crystal, space group, case, method, remark, result
H-Ge(111) surface with each top Ge atom singly terminated, -, "etch step (*Ge)SiCl3 + HCl(g) → *GeH + SiCl4(g) (HCl breaking the last Si-Ge back bond), supercell cross-section 1.25 nm²", r2SCAN+rVV10, this method missed its lab check on barriers, "activation barrier (from the adsorbed state) 1.93 eV; transition-state energy (relative to the separated reactants) 1.73 eV; reverse barrier (from the adsorbed products) 2.31 eV; overall barrier (largest rise from any state to a later one, desorption included) 1.93 eV"
CH3CH(CH3)OH(ads) → CH3C(CH3)OH(ads) + H(ads) on Me-amd-precovered (3.1 nm⁻²) Ru(0001), -, "1.59 nm² cell, Me-amd: N,N'-dimethylacetamidinate", rev-vdW-DF2, "this method missed its lab check on clean surfaces' barriers; the barrier may be too high, as the path starts above the reactants' lowest state", activation barrier from the adsorbed reactant 1.59 eV; energy of the transition state relative to the gas-phase reactant 1.19 eV
an O vacancy near the interface of orthorhombic Hf0.5Zr0.5O2(100) on amorphous SiO2, -, 1.8 Å into the orthorhombic Hf0.5Zr0.5O2 from interface 1, HISS, one site in one model; a metastable level in HSE06; the same calculation in HSE06 missed its lab check, transition level above valence band of orthorhombic Hf0.5Zr0.5O2 (+1/0) 4.67 eV; transition level above valence band of orthorhombic Hf0.5Zr0.5O2 (0/-1) 5.96 eV; transition level above valence band of orthorhombic Hf0.5Zr0.5O2 (-1/-2) 5.87 eV
C, Fd-3m, "Si on C's site next to interstitial C, in its lowest form at each charge", DD-r2SCAN, -, transition level above valence band (+1/0) 0.92 eV; pressure coefficient of the transition level's height above the valence band (+1/0) 1 meV/GPa; pressure coefficient of the transition level's depth below the conduction band (+1/0) 5 meV/GPa
ZnO, No. 186, "wurtzite-type, under isotropic tension", r2SCAN, -, strain energy (at 10.2% mean linear strain) 378.8 meV/atom
the gas-phase ligand exchange Mo(CH3)3F3 + Al(CH3)3 → Mo(CH3)4F2 + Al(CH3)2F, -, -, ωB97M-V//ωB97X-D3(BJ), -, Eckart tunneling factor at the highest transition state (100 °C) 1; Eckart tunneling factor at the highest transition state (200 °C) 1; Eckart tunneling factor at the highest transition state (300 °C) 1; Eckart tunneling factor at the highest transition state (400 °C) 1
a-InZnO (In:Zn = 5:1), -, "O atom (of a hydroxyl; neighbours In at 2.20 Å (which has 6 O), In at 2.23 Å (6 O), In at 2.29 Å (6 O); H at 0.995 Å; 1.0 Å from the defect) at interstitial H (charge +1; as a hydroxyl; nearest metals In at 2.6 Å, In at 2.7 Å, In at 2.7 Å, In at 2.8 Å and In at 3.0 Å)", r2SCAN with a full core hole, such values missed their lab check; a learned potential made the glass, shift of the onset of the O K-edge absorption (relative to the same atom without the defect) 2.18 eV; shift of the centroid of the O K-edge absorption (relative to the same atom without the defect) 1.14 eV
reaction Ni(cyclo[CCHCHCHCH])* → Ni* + cyclo[CCHCHCHCH]* on Ni-terminated δ-Ni2Si(100) (axes b < a < c), -, -, harmonic transition-state theory on optB88-vdW//rev-vdW-DF2, "the same calculation in rev-vdW-DF2 missed its lab check on barriers; an adsorbate's ring lies on the surface, and has nearly left its metal; the saddle has no imaginary mode on a rigid slab", log10 of the forward rate constant in s⁻¹ (200 °C) 5.4; log10 of the forward rate constant in s⁻¹ (300 °C) 6.7; log10 of the forward rate constant in s⁻¹ (400 °C) 7.5